{"compound": "Lu4B2O9", "space_group": "P21/m, no. 11", "method": "HSE", "volume [Å³/atom]": 12.1}
{"compound": "Rb2Na2CdBi2", "space_group": "R-3m, no. 166", "method": "GGA-PBE", "volume [Å³/atom]": 44.4}
{"compound": "Li4H(NH2)3", "space_group": "C2, no. 5", "method": "HSE", "theoretical band gap [eV]": 5.28}
{"compound": "Co2IrPd2", "space_group": "Immm, no. 71", "method": "r²SCAN", "theoretical band gap [eV]": 0.00}
{"compound": "ZnFeF4", "space_group": "Cmmm, no. 65", "system": "start: HSE06", "method": "spin-polarised G0W0 from HSE06 (with PBE+U's spin-orbit coupling added)", "band gap by G0W0 from HSE06 with spin-orbit coupling [eV]": 4.78, "splitting of the conduction edge between the spins by G0W0 from HSE06 with spin-orbit coupling [eV]": 0.00, "margin from the conduction edge up to the lowest empty d level by G0W0 from HSE06 with spin-orbit coupling [eV]": 2.33}
{"compound": "alpha-Sr2CrO4", "space_group": "I4/mmm, no. 139", "method": "r2SCAN+U", "density [g/cm³]": 5.29}
{"compound": "ZrSnF8", "space_group": "Cmmm, no. 65", "method": "r2SCAN+rVV10", "net magnetic moment [μB/atom]": 0.00}
{"compound": "GaIrSe2", "space_group": "Pmc21", "system": "no spin", "method": "r2SCAN+rVV10", "volume [Å³/atom]": 19.6}